Compound; Symmetry; Functional; Result
Ni(O2)2F2; Pca21; r²SCAN+rVV10; "effective mass of holes in the c direction 24 mₑ; b-axis hole effective mass 38 mₑ"
Rb5IO6; C2/m; DFT-r2SCAN; "hole mass mh at 5 degrees from [101] 5.4 mₑ; hole mass mh at 8 degrees from [101̄] 11 mₑ; b-axis hole effective mass 23 mₑ"
ordered Mg₀.₇₅Zn₀.₂₅Br₂; #166; r²SCAN+rVV10; "mh (∥ ab) 4.5 mₑ; effective mass of holes in the c direction 1.6 mₑ"
BaCu₂SnSe₄ (barium copper tin selenide); #23; r²SCAN+rVV10; "b-axis hole effective mass 0.38 mₑ; effective mass of holes in the c direction 0.68 mₑ; hole mass along the a-axis 1.1 mₑ"
NaGaSi₂O₆; #15; DFT-r2SCAN; "b-axis hole effective mass 2.7 mₑ; hole effective mass mh* at 10° from [001] 3.2 mₑ; effective hole mass along a direction tilted 10° from the normal to the b–c plane 12 mₑ"
LiGd(CO₃)₂; #15; DFT-r2SCAN; "hole mass along the a-axis 1.4 mₑ; hole effective mass mh* normal to the (001) plane 4.3 mₑ; b-axis hole effective mass 4.9 mₑ"
V6O11F; Pm; r²SCAN+U; "mh at 3° to the (001) plane normal 0.65 mₑ; valence-band hole effective mass at an angle of 3° to a 2.5 mₑ; b-axis hole effective mass 2.5 mₑ"
Rb₂NaTlP₂ (rubidium sodium thallium phosphide); #72; r²SCAN+rVV10; "hole mass along the a-axis 0.49 mₑ; effective mass of holes in the c direction 1.1 mₑ; b-axis hole effective mass 6.2 mₑ"
C₁₃H₁₅N₂O₅PS; #2; r²SCAN+rVV10; "valence-band hole effective mass at an angle of 3° to a 2.3 mₑ; effective hole mass at 10 degrees from the direction perpendicular to the a–c plane 12 mₑ"
In₂VCl₅ (indium vanadium chloride); #44; r²SCAN+U+rVV10; "effective mass of holes in the c direction 0.73 mₑ; hole mass along the a-axis 1.3 mₑ; b-axis hole effective mass 1.9 mₑ"
perovskite FeTiO₃; -; r²SCAN+U; "b-axis hole effective mass 24 mₑ; effective mass of holes in the c direction 30 mₑ"
Be2SnGeP4; I-4; DFT-r2SCAN; "mh (∥ ab) 0.32 mₑ; effective mass of holes in the c direction 0.40 mₑ"